First-principles data

crystal; symmetry; method; n(Zr 4d) per atom summed over filled states; occupied Zr 4d band centre relative to E_F [eV]; n(Nb 4d) per atom summed over filled states; occupied Nb 4d band centre relative to E_F [eV]; n(Ge 4s) per atom summed over filled states; occupied Ge 4s band centre relative to E_F [eV]
ZrNbGe; I4/mmm, tetragonal; DFT-r2SCAN; 3.1; -1.85; 4.3; -2.08; 1.3; -9.05